* MgZnBr₄, two-dimensional crystal: HSE03 computed smallest direct gap 4.821 eV
* NbPO5 (P4/nmm), -3% biaxial strain in the (001) plane: HSE06@PBE computed smallest direct gap 5.777 eV